{"formula": "Pb2Sn2Se2TeS", "sg": "Pmm2", "xc": "HISS", "remark": "doubtful: the cell and its end members may not have kept one structure", "energy of mixing from PbSnSeTe and PbSnSeS in the Pmm2 structure [meV/atom]": 19.07}